Computed values

| Formula | Symmetry | Case | Theory | Remark | Result |
|---|---|---|---|---|---|
| hydroxylated monoclinic HfO2(001), with 7.6 bridging OH per nm², then modified (OH replaced by Cl: 0.9 per nm²) | - | recoil ejection of Cl from the surface, outward normal impulse on an outermost chlorine atom bound to the surface via 2 hafnium neighbors, 1.06 nm² simulation cell at 0 K | r²SCAN | not checked against measurements | energy cost of removing a neutral chlorine atom with all atomic positions fixed 5.33 eV |
| wurtzite-type GaN with calcium substituted on 8.33% and hafnium on 8.33% of the cation sites | - | (0001) film under -2% biaxial strain, one quasirandom Ga40Ca4Hf4N48 supercell, lowest of the unconstrained polarization-reversal paths found, 48 f.u. reversed | HSE06 on r2SCAN+rVV10 geometries | not checked against measurements | energy barrier for polarization reversal 102.0 meV per formula unit |
| beta-gallium(III) oxide | - | Mo_Ga center, 6-coordinate Ga site, mean Ga–O bond length 2.00 Å, spin-only moments 2 μB (charge +1) and 3 μB (charge 0) | r²SCAN | the host also self-traps holes; such energies were too low in their lab check | vertical emission energy for radiative capture of a hole by the defect in charge state 0 1.47 eV |
| zinc-blende gallium arsenide | F-43m | (As_Ga + Sn_Ga) complex, charge 0, spin 1/2, about Cs symmetry, nucleus: As with 4 Ga at 2.44 to 2.45 Å, 5.56 Å from the atom with the most spin | HSE06 | - | eQV_zz/h at the ⁷⁵As nucleus -13.4 MHz; asymmetry parameter η 0.32; net spin within the atom's Voronoi cell 0.014 electrons; s-projected spin magnetization within the atom's PAW sphere 0.002 electrons; integrated p spin density inside the atomic PAW sphere 0.006 electrons |